Simulation summary

SiS2, (110) film, about 14 Å thick, with O for the outermost S by HSE06 → electron affinity (EA) 4.05 eV
CaAgZn (C2/m), (0 0 1)-oriented surface, 21.1 Å thick film by PBEsol → surface energy γ 0.70 J m-2